DFT results

crystal	space group	method	result	experimental value
Rb2TeO3	C2/m	r2SCAN	crystal density 4.09 g/cm³; signed distance to the hull of all other phases (positive above) 11 meV per atom; cohesive energy Ec 3.65 eV atom⁻¹	-
hexagonal Zr5RuSb3	P6_3/mcm	r2SCAN	crystal density 7.98 g/cm³; signed distance to the hull of all other phases (positive above) 82 meV per atom; cohesive energy Ec 5.43 eV atom⁻¹; total density of states (TDOS) at EF 0.94 per eV per atom	-
orthorhombic ZnIn2GeN4	Pmn2_1	r2SCAN	crystal density 6.56 g/cm³; signed distance to the hull of all other phases (positive above) 21 meV per atom; cohesive energy Ec 3.84 eV atom⁻¹	-
monoclinic Hg3SeS2	Cc	r2SCAN	crystal density 7.59 g/cm³; signed distance to the hull of all other phases (positive above) 25 meV per atom; cohesive energy Ec 1.86 eV atom⁻¹; total density of states (TDOS) at EF 0.01 per eV per atom	-
cubic Fe2CrAl	Fm-3m	r2SCAN	crystal density 6.57 g/cm³; signed distance to the hull of all other phases (positive above) 176 meV per atom; cohesive energy Ec 4.10 eV atom⁻¹; total density of states (TDOS) at EF 0.60 per eV per atom	-
β-SbBr3	-	r2SCAN+rVV10	crystal density 4.52 g/cm³; signed distance to the hull of all other phases (positive above) 6 meV per atom; cohesive energy Ec 2.47 eV atom⁻¹	SbBr3 (phase not stated): density 4.35 g/cm³ (298 K), cohesive energy 2.25 eV per atom (heats of formation)
orthorhombic Y2Pd4Ga3	Cmce	r2SCAN	crystal density 8.42 g/cm³; signed distance to the hull of all other phases (positive above) -1 meV per atom; cohesive energy Ec 4.57 eV atom⁻¹; total density of states (TDOS) at EF 0.49 per eV per atom	-
tetragonal SrMg4Sn2	P4_2/mnm	r2SCAN	crystal density 3.81 g/cm³; signed distance to the hull of all other phases (positive above) 17 meV per atom; cohesive energy Ec 2.55 eV atom⁻¹; total density of states (TDOS) at EF 0.38 per eV per atom	-
tetradymite-type Sb2Te2Se	R-3m	rev-vdW-DF2	crystal density 6.19 g/cm³; signed distance to the hull of all other phases (positive above) -10 meV per atom	-
monoclinic Ga(NO2)(NO3)4	C2	r2SCAN+rVV10	crystal density 2.49 g/cm³; signed distance to the hull of all other phases (positive above) -10 meV per atom; cohesive energy Ec 3.81 eV atom⁻¹	-
triclinic Sc3Zr4N8	P-1	r2SCAN	crystal density 5.44 g/cm³; signed distance to the hull of all other phases (positive above) 42 meV per atom; cohesive energy Ec 6.83 eV atom⁻¹; total density of states (TDOS) at EF 0.15 per eV per atom	-
monoclinic PbGe3Se4	Pm	r2SCAN+rVV10	crystal density 6.21 g/cm³; signed distance to the hull of all other phases (positive above) 45 meV per atom; cohesive energy Ec 3.57 eV atom⁻¹	-